Within hybrid DFT (HSE06), V_O + H near the interface of o-Hf0.5Zr0.5O2(100) on amorphous SiO2 (1.8 Å into the orthorhombic Hf0.5Zr0.5O2 from interface 1) (remark: one site in one model; the defect moves or rebonds away from this site; the passivant doesn't stay bonded at the defect; a nearby site is lower; a lower state of another sort isn't counted; includes a wider rearrangement of the stack; its depth differs with its charge; not checked against measurements) is found to have a binding energy (positive if bound) relative to interstitial H 6.2 Å into the orthorhombic Hf0.5Zr0.5O2 (Fermi level at the VBM of orthorhombic Hf0.5Zr0.5O2) of -0.38 eV and a binding energy (positive if bound) relative to interstitial H 6.2 Å into the orthorhombic Hf0.5Zr0.5O2 (Fermi level at mid-gap of orthorhombic Hf0.5Zr0.5O2) of -0.38 eV.